First-principles data

Q: What does r2SCAN meta-GGA give for Cs3Bi2F9 (space group P321)?
A: The formation energy is -2.8 eV per atom.

Task: estimate the r2SCAN meta-GGA result for Ga8Ni4Sr (space group No. 139).
Answer: formation energy -0.4 eV per atom

Q: What does r2SCAN meta-GGA give for Na2CeUS4 (space group P2/m)?
A: The formation energy is -1.9 eV per atom.

Task: estimate the r2SCAN meta-GGA result for YScAl2 (space group Fm-3m).
Answer: formation energy -0.4 eV per atom

Q: What does r2SCAN meta-GGA give for ZnPt2PdSc4 (space group No. 166)?
A: The formation energy is -1.0 eV per atom.

Q: What does r2SCAN meta-GGA give for TlCuCr4Se8 (space group F-43m)?
A: The formation energy is -0.7 eV per atom.

Q: What does r2SCAN meta-GGA give for Ru5V2Si (space group No. 55)?
A: The formation energy is -0.4 eV per atom.

Task: estimate the r2SCAN meta-GGA result for aluminogermanate sodalite Al3Li4Ge3O12I.
Answer: formation energy -2.4 eV per atom

Task: estimate the r2SCAN meta-GGA result for BaIr4Sn6 (space group I-42m).
Answer: formation energy -0.4 eV per atom

Task: estimate the r2SCAN meta-GGA result for RuCsP4O12 (space group No. 4).
Answer: formation energy -2.1 eV per atom

Task: estimate the r2SCAN meta-GGA result for PdNi3O (space group No. 221).
Answer: formation energy -0.2 eV per atom

Task: estimate the r2SCAN meta-GGA result for NaCu3F6 (space group Cmmm).
Answer: formation energy -1.9 eV per atom